[DFT (PBE)] orthorhombic Pb2TiHfO6 (space group Pmm2), (001) in-plane biaxial strain of -2% (remark: doubtful): me* = 1.04 m_e
[vdW-DF-cx] monoclinic Y2GeSiO7 (space group Cm), +0.75% strain applied along the [001] axis: me* = 0.48 m_e
[GFN1-xTB (tight binding)] monoclinic WMo3S2Se6 (space group Cm), (100) in-plane biaxial strain of -1.5% (remark: doubtful: it relaxed to a cell whose proportions differ from the given one's by over 8%): me* = 0.88 m_e
[rev-vdW-DF2] Mo2Se3Te (space group Imm2), +1.5% biaxial strain in the (010) plane: me* = 0.71 m_e
[r2SCAN meta-GGA] hexagonal Li2CO3 (space group P6_3/mmc): me* = 0.99 m_e
[DFT (PBE)] rhombohedral Tl3SbTe3 (space group R3m): me* = 0.20 m_e
[DFT-LDA] wurtzite CdTe: me* = 0.06 m_e; vs experimental value: CdTe (zincblende, F-43m): electron mass = 0.1 m_e (300 K)
[SCAN] KBaZrNbO6 (space group F-43m), +0.8% biaxial strain in the (001) plane: me* = 0.52 m_e